Calculated properties

| crystal | symmetry | case | method | remark | result |
|---|---|---|---|---|---|
| Nb2AlC MAX phase | P63/mmc | dilute S solute | r²SCAN | it replaces Al; with a chemical potential of -0.49 eV for the replaced atom | heat of solution with respect to the pure elemental solute 0.40 eV |
| moskvinite-(Y) (KNa2YSi6O15) | - | Si-site Al, site 16j at 0.17 0.15 0.47 | HSE06 | - | transition level ε(0/−) measured from the VBM 1.50 eV; transition level ε(0/−) measured down from the CBM 5.21 eV |
| cubic InP | F-43m, #216 | K hopping between interstitial positions, zinc-blende, q=+1 | r²SCAN | - | migration barrier in all three dimensions 1.29 eV |
| monoclinic Li2Ti6O13 | C2/m, #12 | O-site Cl, site 4i at 0.16 0 0.9 | r2SCAN with HSE06 band edges | further charges may be stable | spectral width of the emission at T = 300 K (h⁺ capture, initial q = 0) 0.60 eV |
| Ge(SO3)2 | P21/c | interstitial Ge | r2SCAN with HSE06 band edges | further charges may be stable | zero-phonon line energy E_ZPL for capture of a hole by the defect with charge 0 2.75 eV; relaxation energy for hole capture in charge state 0 1.35 eV; average phonon energy ⟨ħω⟩ for hole trapping at a defect of charge 0 55 meV; lower-bound Huang-Rhys factor for capture of a hole by the defect with charge 0 24.5; classical barrier ΔEb for non-radiative hole capture in the 0 charge state 0.36 eV; peak photon energy emitted if hole capture by the 0 charge state is radiative 1.40 eV |
| cubic Sr3BiN | Pm-3m, #221 | (110) surface, terminated by half a layer of Sr over SrBiN, from the bulk band edges | r2SCAN+rVV10 | The ionisation energy lies outside the usual range, so it may be wrong | conduction band minimum below the vacuum level 1.15 eV |
| rock-salt TaN | - | neutral missing Ta atom, Ta-rich | r²SCAN | Another defect let the crystal relax to a form that is 58 meV per atom lower, so the crystal is unstable at 0 K, and these numbers are for the undistorted form | E_f (unrelaxed) -1.26 eV; Δμ_tot 0.0 μB |
| hexagonal WSeS | P-6m2, #187 | W-site Ho, site 1a at 0 0 0 | r2SCAN+rVV10 with HSE06 band edges | further charges may be stable; 4f levels left out | transition level ε(0/−) measured from the VBM 0.09 eV; transition level ε(0/−) measured down from the CBM 1.09 eV |
| YAG (Y3Al5O12) | Ia-3d | Mo on Y's site | HSE06 | - | transition level ε(0/−) measured from the VBM 5.34 eV; transition level ε(0/−) measured down from the CBM 0.97 eV |
| cubic ZnMo2O4 | Fd-3m, #227 | (111) surface, terminated by half a layer of Mo over Zn | r2SCAN+U | - | magnetic moment within the atomic spheres of the uppermost Mo atoms 2.06 μB |
| RuZr0.267Si0.733 | Pm-3m, #221 | random substitutional alloy | r²SCAN | - | average first-neighbour Ru–Si interatomic distance 2.58 Å; average first-neighbour Ru–Zr interatomic distance 2.68 Å |
| Ti1.5Sc1.5InN | Pm-3m, #221 | random substitutional alloy | r²SCAN | - | average sphere-integrated spin moment magnitude per Ti atom 0.46 μB |